- amorphous 3:1:1 indium-gallium-zinc oxide, O atom (bonded to 4 In at 2.13 to 2.30 Å), quenched sample no. 4, free of defects: r2SCAN (remark: such values missed their lab check; a learned potential made the glass) ¹⁷O quadrupolar coupling constant C_Q 2.08 MHz, EFG tensor asymmetry 0.77
- a-InGaZnO4 (low density, 4.75 g/cc), O atom (bonded to 2 In and 1 Ga; 2.79 Å from the defect) at interstitial H (charge -1; as H on metal; nearest metals In at 1.8 Å, Ga at 3.0 Å, Ga at 3.0 Å, In at 3.0 Å and Zn at 3.1 Å): r2SCAN (remark: such values missed their lab check; a learned potential made the glass; usually not the lowest form at this charge) ¹⁷O quadrupolar coupling constant C_Q -3.21 MHz, EFG tensor asymmetry 0.88